Computed values

lithium nickel aluminum bromide (LiNiAlBr6) (space group P312, trigonal) | DFT-r2SCAN (remark: the magnetic order is undecided) | largest atomic moment 1.55 μB | magnetisation 0.11 T | lead of parallel spins over the best other order -3 meV per magnetic atom